Crystal  Space group  System  Theory  Remark  Result
Sr3Al2As4  C2/c  at 0.5 GPa  MACE-MPA-0 (machine-learned potential)  -  volume per atom 26.9 A^3/atom
As1 Ni1 Te1  Pmn2$_{1}$  -  HSE  -  θ$_{D}$^el 306.2 K
Rb2AuBr  R-3m  -  GGA-PBEsol  -  calculated minimum direct energy gap 3.044 eV
Cu2ZnGeTe4  I-4  -1% biaxial strain in the (001) plane  GGA-PBEsol  -  min. optical phonon freq. at Γ (imag. as negative) 52.61 cm⁻¹
Ba1 Li1 P1  P6$_{3}$/mmc  -  PBEsol+D3  -  E$_{form}$ -1.04 eV/atom
Rb2KInBr4  P2/m  -  GLLB-SC  -  calculated bandgap energy 5.27 eV
BaSr2Cu  P4mm  -  r²SCAN  -  E$_{form}$ 0.05 eV/atom
F1 Hg1  I4/mmm  at 8 GPa  LDA  doubtful: it relaxed to a cell whose proportions differ from the given one's by over 8%  min. optical phonon freq. at Γ (imag. as negative) 42.83 cm⁻¹
F6 In1 P1 V1  P3  -  PBEsol+DMFT  -  maximum long-time d-shell magnetic moment in the paramagnetic phase 2.965 Bohr magnetons; maximum instantaneous local moment of a d shell 2.995 Bohr magnetons
Co3 Fe3 Si3 Ta2 Ti1  Imm2  -  r²SCAN  -  calculated density 9.595 g/cm^3; average nearest-neighbor distance 2.488 angstrom; a-axis length 4.090 angstrom; b-axis length 12.27 angstrom; lattice parameter c 5.783 angstrom; average distance from Ti to its 8 nearest neighbors 2.493 angstrom
WRu2Cu  Pmmm  -  PET-MAD-S 1.6 (machine-learned potential)  -  modulus of rigidity (Hill average) 40.19 GPa; Hill Young's modulus E$_{H}$ 114.5 GPa; isotropic Poisson ratio (VRH) 0.424; polycrystalline P-wave velocity 4.724 km s⁻¹; v$_{t}$ (polycrystal) 1.715 km s⁻¹; θ$_{D}$^el 242.6 K
Cd2 Pb1 Se4 Zn1  Pm  +2.4% biaxial strain in (001), no Poisson relaxation  r²SCAN  without LO-TO splitting  maximum zone-center phonon frequency (no LO-TO splitting) 202 cm⁻¹